Simulation summary

DFT (LDA) gives BaPb2Br3I3 (P-6) (remark: doubtful: it includes the strain energy of another functional's geometry) an E_form of -1.5 eV per atom. DFT-PBEsol predicts that Ba2Pd2SeS3 (Pm) has a bulk modulus B0 of 44 GPa. PET-OMAD-S (machine-learned potential) predicts that an Al-on-W substitution (next to 6 Se) in NbW3S2Se6 (Imm2) (1/6 substitution) (remark: doubtful: it includes the strain energy of another functional's geometry) has a ΔE_sub of 2.1 eV. Experimentally, AlSb (F-43m) has an electron affinity of 3.64 eV. optPBE-vdW predicts that the AlSb(100) surface (P42/mnm) (18.7 Å thick film) has an electron affinity χ of 4.8 eV. SCAN+rVV10 gives Sc3Ag3Te4Se2 (C2/m) an E_form of -1.0 eV per atom. DFT (LDA) predicts that a Sn-on-Al substitution (site 1 of 2) in Al4Hf2ZrC6 (R-3m) (1/16 substitution) (remark: doubtful: it includes the strain energy of another functional's geometry) has a ΔE_sub of 2.0 eV. PET-MAD-S 1.6 (machine-learned potential) predicts that Sn4Ge6SiC (Cm) has a transverse wave speed cT in a polycrystalline solid of 2.605 km/s and a Debye characteristic temperature from elastic data of 298.8 K. hybrid DFT (HSE06) predicts that CaPd12 (P6/mmm) has a bulk modulus B0 of 139 GPa. DFT (r2SCAN) predicts that a Nb-on-Cr substitution in CoCrO4 (C2/c) (1/6 substitution) has a cell parameter a of 5.548 Å, a lattice parameter b of 8.227 Å, a lattice parameter c of 6.210 Å, an average of the 4 shortest interatomic distances from the doping site of 1.846 Å and a relative change in volume per atom of 1.821 %. HISS predicts that the YNi4ZnSn2(11-20) surface (R-3m) (4.2 Å thick film) (remark: doubtful: it includes the strain energy of another functional's geometry) has a surface energy γ of 1.4 J m-2. DFT (r2SCAN) predicts that La2ZnGa2 (C2/m) has an electronic density of states near the Fermi level (within about 0.4 eV) of 0.598 states/eV per atom. MS-PBEl gives HfZr4Zn (P4/mmm) (remark: doubtful: it includes the strain energy of another functional's geometry) an E_form of -0.1 eV per atom. DFT (r2SCAN) predicts that neutral Sc on the Ga site in Y2ScGaN4 (C2/m) (32-atom simulation cell, with respect to the elemental phases) has an E_form of -4.3 eV. DFT-PBEsol predicts that a neutral missing Ga atom in NaGaAs (C2/m) (36-atom simulation cell, with respect to the elemental phases) has an E_form of 1.8 eV. hybrid DFT (HSE06) predicts that Ba2TbSbO6 (Fm-3m) has a calculated E_gap (HOMO-LUMO) of 4.448 eV and a largest atomic spin magnetic moment of 5.871 Bohr magnetons. r²SCAN+D3(BJ) gives a two-dimensional structure of InSbSe (Pm) (2-layer stack) (remark: doubtful) an electron affinity χ of 3.6 eV. DFT (r2SCAN) gives Sr4Cu15AgAs8 (Cm) a cell parameter a of 15.24 Å, a lattice parameter b of 7.908 Å and a lattice parameter c of 10.83 Å. hybrid DFT (HSE06) gives an As-on-O substitution (2-fold site) in PdHgRh2O6 (Cmmm) (1/18 substitution) a ΔE_sub of 2.5 eV. MACE-MPA-0 (machine-learned potential) gives Ni2AuIn (I-4m2) a bulk modulus B0 of 135 GPa. DFT-PBEsol predicts that Ta4Nb3 (P6/mmm) has an E_form of 0.1 eV per atom. DFT (LDA) gives a neutral missing Si atom in ordered Ge0.2Si0.8O2 (F222) (supercell size: 30 atoms) a calculated maximum bandgap in the neighbourhood of the Fermi energy of 3.414 eV and a calculated E_gap (HOMO-LUMO) of 3.414 eV. HSE03 predicts that a neutral Cu vacancy in La2AuCu2 (P4/mbm) (30-atom cell) has an electronic density of states near the Fermi level (within about 0.4 eV) of 0.701 states/eV per atom. DFT-PBEsol predicts that Cr2Al (P-3m1) has a mean atomic volume of 12 Å3/atom. HSE12s predicts that the CaCo2B2N(100) surface (I4/mmm) (3.4 Å thick film) has a calculated band-gap energy of 0.0 eV.